We ran r2SCAN+rVV10 on Br4CaYb (Cmmm, orthorhombic) and found that its Yb 5d electron count per atom (filled states) is 1.0, its barycentre of the filled part of the Yb 5d band referenced to the valence band edge Ev is -5.60 eV, its Yb 4f electron count per atom (filled states) is 14, its barycentre of the filled part of the Yb 4f band referenced to the valence band edge Ev is -0.06 eV, its Br 4p electron count per atom (filled states) is 5.5 and its barycentre of the filled part of the Br 4p band referenced to the valence band edge Ev is -5.30 eV.
We ran DFT-r2SCAN on Ir3InB2 (Pmma) and found that its B 2p electron count per atom (filled states) is 2.4 and its B 2p-band center vs. EF (occupied states) is -5.58 eV.
We ran r2SCAN+rVV10 on BaHgS4Sn (Ama2, orthorhombic) and found that its Ba 5p electron count per atom (filled states) is 6.0, its barycentre of the filled part of the Ba 5p band referenced to the valence band edge Ev is -11.73 eV, its Hg 5d electron count per atom (filled states) is 9.9, its barycentre of the filled part of the Hg 5d band referenced to the valence band edge Ev is -5.91 eV, its Sn 5s electron count per atom (filled states) is 1.2 and its barycentre of the filled part of the Sn 5s band referenced to the valence band edge Ev is -8.10 eV.
When Au2F12Mg (C2/c, monoclinic) is calculated with DFT-r2SCAN, the Au 5d electron count per atom (filled states) is 7.9, the barycentre of the filled part of the Au 5d band referenced to the valence band edge Ev is -5.16 eV, the F 2p electron count per atom (filled states) is 5.5 and the barycentre of the filled part of the F 2p band referenced to the valence band edge Ev is -2.30 eV.
We ran r2SCAN+U+rVV10 on Br6RbTiV (C2/c, monoclinic) and found that its Rb 4p electron count per atom (filled states) is 6.0, its barycentre of the filled part of the Rb 4p band referenced to the valence band edge Ev is -10.67 eV, its Ti 3d electron count per atom (filled states) is 2.4, its barycentre of the filled part of the Ti 3d band referenced to the valence band edge Ev is -2.54 eV, its V 3d electron count per atom (filled states) is 3.7 and its barycentre of the filled part of the V 3d band referenced to the valence band edge Ev is -0.79 eV.
We ran DFT-r2SCAN on Am3BiO14Sn4 (R-3m, rhombohedral) and found that its Am 5f electron count per atom (filled states) is 6.2, its barycentre of the filled part of the Am 5f band referenced to the valence band edge Ev is -0.91 eV, its Sn 5s electron count per atom (filled states) is 0.6, its barycentre of the filled part of the Sn 5s band referenced to the valence band edge Ev is -8.17 eV, its Sn 5p electron count per atom (filled states) is 0.9 and its barycentre of the filled part of the Sn 5p band referenced to the valence band edge Ev is -5.69 eV.
When Cu2PrSn2 (P4/nmm, tetragonal) is calculated with DFT-r2SCAN, the Pr 5d electron count per atom (filled states) is 2.3, the Pr 5d-band center vs. EF (occupied states) is -2.22 eV, the Cu 3d electron count per atom (filled states) is 9.7, the Cu 3d-band center vs. EF (occupied states) is -3.38 eV, the Sn 5s electron count per atom (filled states) is 1.4 and the Sn 5s-band center vs. EF (occupied states) is -7.73 eV.
When Sn5Te7 (P-3m1, trigonal) is calculated with r2SCAN+rVV10, the Sn 5s electron count per atom (filled states) is 1.7, the Sn 5s-band center vs. EF (occupied states) is -6.76 eV, the Sn 5p electron count per atom (filled states) is 2.2, the Te 5s electron count per atom (filled states) is 1.8, the Te 5s-band center vs. EF (occupied states) is -11.25 eV and the Te 5p electron count per atom (filled states) is 4.2.
When C6H4Cl2N2O2 (P21/c) is calculated with r2SCAN+rVV10, the C 2p electron count per atom (filled states) is 2.6, the barycentre of the filled part of the C 2p band referenced to the valence band edge Ev is -5.48 eV, the H 1s electron count per atom (filled states) is 0.6, the barycentre of the filled part of the H 1s band referenced to the valence band edge Ev is -7.03 eV, the O 2p electron count per atom (filled states) is 4.4 and the barycentre of the filled part of the O 2p band referenced to the valence band edge Ev is -3.95 eV.
When CGa2Mo2 (P6_3/mmc, hexagonal) is calculated with DFT-r2SCAN, the C 2p electron count per atom (filled states) is 3.1 and the C 2p-band center vs. EF (occupied states) is -5.60 eV.
We ran DFT-r2SCAN on Mg4PtRh3 (I4/mmm, tetragonal) and found that its Rh 4d electron count per atom (filled states) is 8.9, its Rh 4d-band center vs. EF (occupied states) is -1.76 eV, its Pt 5d electron count per atom (filled states) is 9.4 and its Pt 5d-band center vs. EF (occupied states) is -3.14 eV.
We ran DFT-r2SCAN on Ir5SnZr2 (Pbam, orthorhombic) and found that its Zr 4d electron count per atom (filled states) is 3.0, its Zr 4d-band center vs. EF (occupied states) is -3.57 eV, its Ir 5d electron count per atom (filled states) is 8.0, its Ir 5d-band center vs. EF (occupied states) is -3.11 eV, its Sn 5s electron count per atom (filled states) is 1.3 and its Sn 5s-band center vs. EF (occupied states) is -8.97 eV.
When C14H8CuF4O5 (P-1, triclinic) is calculated with r2SCAN+rVV10, the Cu 3d electron count per atom (filled states) is 9.2, the barycentre of the filled part of the Cu 3d band referenced to the valence band edge Ev is -2.06 eV, the H 1s electron count per atom (filled states) is 0.6, the barycentre of the filled part of the H 1s band referenced to the valence band edge Ev is -6.05 eV, the C 2p electron count per atom (filled states) is 2.6 and the barycentre of the filled part of the C 2p band referenced to the valence band edge Ev is -5.16 eV.
When lithium titanium pyrophosphate (LiTiP2O7) (P2_1, monoclinic) is calculated with r2SCAN+U, the Ti 3d electron count per atom (filled states) is 2.0, the barycentre of the filled part of the Ti 3d band referenced to the valence band edge Ev is -3.23 eV, the P 3p electron count per atom (filled states) is 1.0, the barycentre of the filled part of the P 3p band referenced to the valence band edge Ev is -7.42 eV, the O 2p electron count per atom (filled states) is 4.9 and the barycentre of the filled part of the O 2p band referenced to the valence band edge Ev is -5.20 eV.
When Sc2NiAg (Fm-3m) is calculated with DFT-r2SCAN, the Sc 3d electron count per atom (filled states) is 1.9, the Sc 3d-band center vs. EF (occupied states) is -1.87 eV, the Ni 3d electron count per atom (filled states) is 8.9, the Ni 3d-band center vs. EF (occupied states) is -1.86 eV, the Ag 4d electron count per atom (filled states) is 9.7 and the Ag 4d-band center vs. EF (occupied states) is -5.69 eV.
When CuFGeLa (P4/nmm, tetragonal) is calculated with DFT-r2SCAN, the La 5d electron count per atom (filled states) is 1.7, the La 5d-band center vs. EF (occupied states) is -3.55 eV, the La 4f electron count per atom (filled states) is 0.2, the La 4f-band center vs. EF (occupied states) is -2.65 eV, the Cu 3d electron count per atom (filled states) is 9.7 and the Cu 3d-band center vs. EF (occupied states) is -3.38 eV.